Simulation summary

Pt4Cu3 (space group R3) was studied in DFT (PBEsol), where its density of states within about 0.2 eV of the Fermi level equals 0.806 states/eV per atom, its shear modulus (Hill average) equals 68.41 GPa, its Young's modulus (Hill average) equals 187.0 GPa, its elastic constant C11 equals 344.5 GPa, its elastic constant C12 equals 187.7 GPa and its elastic constant C13 equals 173.1 GPa.
ZrNi2Cu (space group P4/mmm) was studied in DFT-LDA, where its density of states within about 0.2 eV of the Fermi level equals 0.359 states/eV per atom and its mean Fermi velocity equals 4.596 10⁵ m/s.
YPtAu2 (space group P4/mmm) was studied in LAK, where its density of states within about 0.2 eV of the Fermi level equals 0.583 states/eV per atom and its mean Fermi velocity equals 5.535 10⁵ m/s.
Within r2SCAN meta-GGA, Nb5Mo3 (space group P4/mmm) is found to have a density of states within about 0.2 eV of the Fermi level of 0.816 states/eV per atom.